Calculated properties

Calculations on Zr on Ga's site in InGaZnO4 (P2/m) (Ga and Zn ordered in rows, charge +1) with DFT (r2SCAN) yield a Bader partial charge q on one indium atom lying 3.7 Å from the defect center of 1.95 e.
With DFT (r2SCAN), we obtain for a Mo dopant on an In site in cubic In₂O₃ (charge +3, on the In site with 6 O at 2.13 to 2.23 Å, atom: In with 6 O at 2.13 to 2.42 Å, 3.5 Å from the defect) a ground-state Bader charge of In of 1.93 e and a change in In Bader charge relative to the perfect crystal of -0.01 e.
Calculations on H in an interstitial position in InP (in the q = -1 charge state) with DFT (r2SCAN) yield a mean Bader charge per atom for 4 In atoms lying 4.9 Å from the defect center of 0.82 e.